crystal & system & method & remark & result \\
\hline
decomposition of HCOOH* to COOH* + H* over Rh(111) in the presence of coadsorbed cyclopentadienyl (Cp) at 1.3 nm⁻² & surface cell area 1.57 nm² & harmonic transition-state theory on r²SCAN+rVV10//rev-vdW-DF2 & the same calculation in rev-vdW-DF2 missed its lab check on clean surfaces' barriers; any barrier to entering the layer is left out; the slab's lower magnetic state isn't used & log10 of the reactive sticking coefficient at 300 °C, neglecting site blocking by the layer 0.0 \\
reaction Ir(C2H4)2(acac)* → Ir(CH3C(O)CC(CH3)O)(C2H4)2* + H* on Ir(211) precovered with 4.4 Al per nm² & 1.82 nm² cell, acac: acetylacetonate & harmonic transition-state theory on r²SCAN+rVV10//rev-vdW-DF2 & the same calculation in rev-vdW-DF2 missed its lab check on clean surfaces' barriers; the barrier may be far too high, as the path may not begin at the reactant's lowest pose; may be too fast, as any rise to the separated fragments isn't counted & log10 of the reaction probability per gas-surface collision at 300 °C 0.0 \\
HCHO* → HCO* + H* on Ru(0001) already carrying 2.0 × 10¹⁴ CH$_{2}$CHCHCH$_{2}$/cm² & surface cell area 1.02 nm² & harmonic transition-state theory on r²SCAN+rVV10//rev-vdW-DF2 & the same calculation in rev-vdW-DF2 missed its lab check on clean surfaces' barriers; any barrier to entering the layer is left out & log10 of the reactive sticking coefficient at 300 °C, neglecting site blocking by the layer 0.0 \\
the reaction Mo(CH2CHCH2)Cp(CO)2* → Mo(cyclo[CCHCHCHCH])(CH2CHCH2)(CO)2* + H* on Mo(321) precovered with 1.8 CH2CHCH2 per nm² & 1.67 nm² cell & harmonic transition-state theory on RPBE//rev-vdW-DF2 & the layer rearranges into a higher form than its reference, and a lower one may exist; the search may have missed a lower arrangement of the layer; may be too fast, as any rise to the separated fragments isn't counted & log10 of the reactive sticking coefficient at 300 °C, neglecting site blocking by the layer -2.8 \\